Calculated properties

| Formula | System | Theory | Remark | Activation energy from the adsorbed reactant [eV] | Reverse activation barrier from the separately adsorbed products [eV] |
|---|---|---|---|---|---|
| dissociation of adsorbed BH₃ to adsorbed BH₂ and H on Ru(10-15) with 1.8 preadsorbed acetylacetonate ligands per nm² | 1.69 nm² cell, acac: acetylacetonate | optB88-vdW//rev-vdW-DF2 | the same calculation in rev-vdW-DF2 missed its lab check on clean surfaces' barriers; the barrier may be too high, as the path starts above the reactants' lowest state | 0.47 | 0.98 |